| crystal | symmetry | system | theory | remark | substitution energy [eV] |
|---|---|---|---|---|---|
| Mg2SnSiAs4 | I-4, no. 82 | calcium at the magnesium position (site 2 of 2), 1 in every 10 substituted | mBEEF | doubtful: it includes the strain energy of another functional's geometry | -0.44 |
| Ni3ZnC | Pm-3m, no. 221 | copper at the zinc position, 1 in every 8 substituted | TM | doubtful: it includes the strain energy of another functional's geometry | 0.90 |
| epsilon-W2C | - | bromine at the carbon position (site 1 of 2), 1 in every 9 substituted | LDA | doubtful: it includes the strain energy of another functional's geometry | 7.27 |
| InGaB2P4 | Amm2, no. 38 | lead at the indium position, 1 in every 4 substituted | PET-MAD-S 1.6 (machine-learned potential) | - | 1.59 |
| HfSe3 | P21/m | Y substituting for Hf, 1 in 8 | r2SCAN+D3(BJ)+SOC | doubtful: it includes the strain energy of another functional's geometry | -0.31 |
| YNb2Al4 | I4/mmm, no. 139 | tungsten at the niobium position, 1 in every 8 substituted | PET-OMAD-S (machine-learned potential) | - | 0.53 |
| pyrochlore Bi2Pt2O7 | - | aluminum at the platinum position, 1 in every 8 substituted | HSE | doubtful: it includes the strain energy of another functional's geometry | -5.25 |
| stannite Cu2ZnSnSe4 | - | arsenic at the copper position, 1 in every 10 substituted | SevenNet-0+D3(BJ) (machine-learned potential) | - | 1.36 |
| YPdZn | P31m, no. 157 | hafnium at the yttrium position, 1 in every 9 substituted | PET-OMat-S (machine-learned potential) | - | 0.80 |
| Sr2Ti3O8 | C2/m, no. 12 | tantalum at the titanium position (site 2 of 2), 1 in every 6 substituted | r2SCAN-L | doubtful: it includes the strain energy of another functional's geometry | 1.13 |
| CaY2Al9 | R-3m, no. 166 | hafnium at the calcium position, 1 in every 4 substituted | GGA-PBEsol | - | 1.16 |
| IrBi3O7 | Cmcm, no. 63 | sulfur at the bismuth position (4-fold site), 1 in every 12 substituted | HSE | doubtful: it includes the strain energy of another functional's geometry | 4.43 |
| Ba2AuO2Cl | R-3m | Se substituting for Cl, 1 in 7 | BEEF-vdW | doubtful: it includes the strain energy of another functional's geometry | 2.88 |
| ScAg3Zn2 | P63/mmc, no. 194 | tungsten at the scandium position, 1 in every 6 substituted | r²SCAN | - | 3.55 |
| HgGa2Se3Te | P1, no. 1 | lithium at the mercury position, 1 in every 5 substituted | r2SCAN+D3(BJ)-ATM | doubtful: it includes the strain energy of another functional's geometry | -0.89 |
| BaPdGeSi2 | I4mm, no. 107 | lead at the germanium position, 1 in every 5 substituted | HSE | doubtful: it includes the strain energy of another functional's geometry | 0.49 |